r2SCAN+U predicts that SrNi₂TeO₆ [#146] has a u_rms,∥c(O, 298 K) of 0.085 Å and a root mean square atomic displacement (O, ⊥ c, 298 K) of 0.079 Å. r2SCAN+rVV10 gives TiC₂N₆H₁₂F₆ [#12] an rms displacement of Ti along the a axis at 298 K of 0.125 Å, a root-mean-square displacement of titanium atoms along b at 298 K of 0.130 Å, a u_rms,∥c(Ti, 298 K) of 0.153 Å, an rms displacement of C along the a axis at 298 K of 0.146 Å, a root-mean-square displacement of carbon atoms along b at 298 K of 0.146 Å and a u_rms,∥c(C, 298 K) of 0.157 Å.